DFT results

Task: estimate the PBEsol result for InAl3Se2Te4 (space group Imm2).
Answer: ΔE$_{f}$ -0.19 eV/atom

Q: What does PBEsol+D3(BJ) give for Sb4Se3 (space group R-3m) (remark: doubtful: it includes the strain energy of another functional's geometry)?
A: The ΔE$_{f}$ is -0.15 eV/atom.

Task: estimate the PET-OMat-S (machine-learned potential) result for NaK$_{5}$P$_{2}$ (space group P3m1).
Answer: ΔE$_{f}$ -0.23 eV/atom

Task: estimate the PBEsol result for Mg$_{2}$Hg$_{2}$S$_{3}$Te (space group Pmmm).
Answer: ΔE$_{f}$ -0.64 eV/atom

Task: estimate the PBEsol result for Sc3Cu4 (space group I4/mmm).
Answer: ΔE$_{f}$ -0.19 eV/atom

Q: What does r2SCAN-L give for Ni3GeS4 (space group Pc) (remark: doubtful: it includes the strain energy of another functional's geometry)?
A: The ΔE$_{f}$ is -0.37 eV/atom.

Task: estimate the r2SCAN result for MnCr5 (space group Cmmm) (remark: doubtful: a missing or small moment may come from starting with too little spin, or none).
Answer: ΔE$_{f}$ 0.31 eV/atom

Task: estimate the r2SCAN result for Nb4B2GeSe (space group P-6m2).
Answer: ΔE$_{f}$ -0.71 eV/atom